- reaction Hhfac* → hfac* + H* on Rh(211), Hhfac: hexafluoroacetylacetone (enol), hfac: hexafluoroacetylacetonate: harmonic transition-state theory on r²SCAN+rVV10//rev-vdW-DF2 (remark: the same calculation in rev-vdW-DF2 missed its lab check on barriers; the slab's lower magnetic state isn't used) log₁₀ of the forward rate constant kf (s⁻¹) at 200 °C 4.9, log₁₀ of the forward rate constant kf (s⁻¹) at 300 °C 6.4, log₁₀ of the forward rate constant kf (s⁻¹) at 400 °C 7.4, log10 of the reverse rate constant in s⁻¹ at 300 °C, per site at unit coverages 2.8, common logarithm of the reaction probability per molecule striking the surface from the gas at 300 °C 0.0